Calculated properties

[DFT-PBEsol] Gd2B3C2 (space group Cmmm, #65): magnetic moment = 2.02 μB/atom
[AM05] double perovskite MnCoY2O6: magnetic moment = 0.60 μB/atom
[DFT (r2SCAN)] Sc3CoCu2 (space group P4/mmm), (101) surface, 9.0 Å film: magnetic moment = 0.02 μB/atom
[HISS] Rh3Co7 intermetallic (space group Amm2, #38), (110) slab, 3.9 Å slab: magnetic moment = 1.80 μB/atom
[hybrid DFT (HSE06)] CoPt intermetallic (space group P4/nmm, #129), (101) slab, 10.0 Å slab (remark: doubtful: the cells may be in different spin or electronic states, so their differences needn't come from the stated change): magnetic moment = 1.22 μB/atom
[hybrid DFT (HSE06)] Mg2Sc3Ni2 intermetallic, (110)-oriented film, approximately 11 Å thick, indexed in the ordered unit cell, with Li on the outermost Mg sites: magnetic moment = 0.10 μB/atom
[DFT-PBEsol] MnY2Se3S (space group R-3m, #166): magnetic moment = 0.71 μB/atom
[vdW-DF-C09] FeCo5 intermetallic (space group P4/mmm, #123), (110) slab, 5.2 Å slab: magnetic moment = 1.89 μB/atom
[hybrid DFT (HSE06)] barium copper chromium telluride (BaCuCrTe3) (space group P2_1/m, #11), (010) slab, 10.5 Å slab: magnetic moment = 0.50 μB/atom
[DFT (r2SCAN)] V2ZrCrN4 (space group Pmmm): magnetic moment = 0.80 μB/atom
[DFT (r2SCAN)] Np2Ni2In intermetallic (space group P4/mbm, #127) (remark: not the ground state): magnetic moment = 1.48 μB/atom
[HLE17] SmOF (space group R-3m), (0001) surface, 6.4 Å film: magnetic moment = 1.67 μB/atom
[DFT (r2SCAN)] Co2ZnAl3 intermetallic (space group P4/mmm, #123), (101) slab, 10.9 Å slab: magnetic moment = 0.24 μB/atom
[hybrid DFT (HSE06)] Mn5Fe2Ni3 (space group Cmmm), (110) surface, 9.3 Å film: magnetic moment = 2.75 μB/atom
[hybrid DFT (HSE06)] Co2Ag3Cu (space group P3m1), (11-20) surface, 4.0 Å film: magnetic moment = 0.71 μB/atom
[DFT (LDA)] Mn2Zn5 intermetallic, (001)-oriented film, film thickness ca. 10 Å, Miller–Bravais indices {11-23} in the hexagonal parent, Cr substitution at the outermost Mn positions: magnetic moment = 0.92 μB/atom
[DFT-PBEsol] Fe2P2O7, (010)-oriented film, thickness ~12 Å, Co replacing the outermost Fe atoms: magnetic moment = 0.67 μB/atom
[BEEF-vdW] vanadium telluride (VTe5) (space group Cmcm, #63), atomically thin sheet, 2 layers thick: magnetic moment = 0.17 μB/atom
[WC] CoPt5 intermetallic (space group P-62m, #189), (10-10) slab, 12.3 Å slab: magnetic moment = 0.58 μB/atom
[DFT (r2SCAN)] scandium manganese nitride (Sc3MnN) (space group R-3c, #167): magnetic moment = 0.90 μB/atom
[rVV10] MnGeCl4 (space group C2/m), sheet, 1 layer: magnetic moment = 0.83 μB/atom
[DFT (LDA)] manganese iridium silicide (Mn2IrSi) (space group F-43m, #216), (110) slab, 8.1 Å slab (remark: doubtful): magnetic moment = 0.95 μB/atom
[DFT (r2SCAN)] CeAu4Zn2 intermetallic (space group I4/mmm, #139): magnetic moment = 0.14 μB/atom
[hybrid DFT (HSE06)] strontium hafnium ruthenium oxide (Sr3HfRu2O9) (space group P-3m1, #164): magnetic moment = 0.27 μB/atom